transition-state theory on ωB97M-V//r2SCAN+rVV10 predicts that the reaction O-H* + HfCp2Cl2 → O-Hf(C5H5)Cl2* + CpH (HfCp2Cl2 = dichlorobis(cyclopentadienyl)hafnium) at a full inhibitor layer of acetic acid (bound by AcOH + OH* → C2H3O2* + H2O; 3.4 per nm²), less one molecule per cell, on amorphous SiO2 with 4.1 OH/nm² (1.45 nm² cell, gas at 10 Pa) (remark: not checked against measurements; one patch of a glass that a learned potential made; the slab has a lower form; with estimated vibrations) has a log10 of the rate constant of the reaction from the adsorbed state in s⁻¹ (250 °C) of -6.9.